Simulation summary

r2SCAN gives Mo₂GaC MAX phase [P6₃/mmc] (for T = 600 K) (remark: metallic, and in good metals electrons carry most of the heat; by r2SCAN, their part is 23 W/(m K) at 300 K; the lattice part leaves out scattering by electrons, so may be too high) a κ_ph of 4.3 W/(m·K), a k_L (no isotope scattering) of 4.5 W/(m·K), a lattice contribution to the thermal conductivity with 100 nm grains of 3.7 W/(m·K), a lattice thermal diffusivity (D_lat) of 1.4 mm²/s, an isochoric heat capacity per unit volume of 2.98 MJ/(m³ K) and a mode-heat-capacity-weighted average anharmonic linewidth as a percentage of frequency of 2.2.
r²SCAN+rVV10 gives Zn2In2S5 [P63mc] (at 600 K) a lattice thermal conductivity along the a axis of 2.0 W/(m·K) and a lattice thermal conductivity κ_l in the b direction of 2.0 W/(m·K).
r2SCAN predicts that Th2PON [P3m1] (at 300 K) has a lattice thermal conductivity along the a axis of 15 W/(m·K), a lattice thermal conductivity κ_l in the b direction of 15 W/(m·K) and a c-axis lattice thermal conductivity of 12 W/(m·K).
r²SCAN+rVV10 predicts that Ba2SiSe2S2 [P21/m] (at 300 K) has a lattice thermal conductivity along the a axis of 0.45 W/(m·K), a lattice thermal conductivity κ_l in the b direction of 0.53 W/(m·K) and a c-axis lattice thermal conductivity of 0.56 W/(m·K).